Calculated properties

host-atom diffusion along the Σ9 (221)[1-10] symmetric tilt CSL boundary in Cu (fcc) / r2SCAN (remark: this method missed its lab check) / vacancy formation energy E$_v$^f (Cu): 0.68 eV / formation energy of the Cu self-interstitial atom (SIA): 0.96 eV
Cu self-diffusion along the coherent interface of Cu(111) with two sheets of h-BN, matched at 1:1 surface cells, rotated by 0°, BN strained by 0.7% and 0.7% / rev-vdW-DF2 (remark: the same calculation in r2SCAN missed its lab check; an idealized interface) / vacancy formation energy E$_v$^f (Cu): 0.84 eV / formation energy of the Cu self-interstitial atom (SIA): 1.18 eV
Cu self-diffusion along the coincidence interface of Cu(111) with Mo(110), matched at 10:8 surface cells, rotated by 5.3°, Mo strained by 0.3% and -1.7% / RPBE (remark: the same calculation in r2SCAN missed its lab check; an idealized interface) / vacancy formation energy E$_v$^f (Cu): 0.91 eV / formation energy of the Cu self-interstitial atom (SIA): 1.96 eV